First-principles data

DFT-r2SCAN predicts that a (001)-cut slab of Au2SnBi (~8 Å slab cut parallel to {10-10} of the hexagonal parent structure, with Sb occupying the outermost Bi sites) has a theoretical band gap of 0.00 eV.

OFR2 predicts that CsCl-type SmRh has a theoretical band gap of 0.00 eV.

HISS+SOC gives the (010) surface of Y2ScZr3N6 [C2/m] (4.9 Å film) a theoretical band gap of 0.00 eV.

PBEsol+DMFT predicts that NiAu2Ga2 [P3m1] has a theoretical band gap of 0.00 eV.

optB86b-vdW predicts that the Sc6WSb2 (10-10) surface [P-62m] (19.6 Å thick film) has a theoretical band gap of 0.00 eV.

GW (G₀W₀@r²SCAN) predicts that In3Al2SbAs4 [Cm] has a theoretical band gap of 1.05 eV.

DFT-r2SCAN gives a (110)-cut slab of Y2ZnIn (t ≈ 8 Å, outermost In atoms replaced with Ga) a theoretical band gap of 0.00 eV.

DFT-HSE06 predicts that Ta4ReMo2Ir [Pmmm] has a theoretical band gap of 0.00 eV.

DFT-HSE06 gives the (110) surface of HfCu2In [Fm-3m] (8.9 Å film) a theoretical band gap of 0.00 eV.

DFT-r2SCAN gives the Zr2PdSe6 (100) surface [C2/m] (9.9 Å thick film) (remark: doubtful: the gap is so narrow that the bands may be crossed or inverted) a theoretical band gap of 0.07 eV.

DFT-HSE06 gives Na2LiNb3Rh3In3 [Imm2] a theoretical band gap of 1.09 eV.

Experiment gives bulk PbO2 (β, P42/mnm) an optical gap of 1.7 eV. DFT-HSE06 gives the plumbic oxide (001) surface [Pnma] (8.5 Å thick film) (remark: doubtful: the cells may differ in a second way, such as a distortion that only some of them made, so their differences needn't come from the stated change) a theoretical band gap of 1.32 eV.

AM05+U gives Mg4Zn3NiO8 [P3m1] a theoretical band gap of 1.82 eV.

DFT-HSE06 predicts that a (001)-cut slab of manganese disilicide (t ≈ 15 Å, outermost Si atoms replaced with Sn) has a theoretical band gap of 0.00 eV.

BLYP predicts that the Fe3Co2Pt4 (100) surface [C2/m] (7.9 Å thick film) has a theoretical band gap of 0.00 eV.

DFT-HSE06 gives the (100) surface of CsRbH2Cl4 [I422] (14.3 Å film) a theoretical band gap of 6.36 eV.